the step BH3* + F* → BH2* + HF* on Rh(111) with a preadsorbed F coverage of 11.9 nm⁻² (A = 1.01 nm²) was studied in rev-vdW-DF2 (remark: this method missed its lab check on clean surfaces' barriers; only an estimate, as no saddle converged), where its barrier height from the separately adsorbed reactants equals 0.45 eV.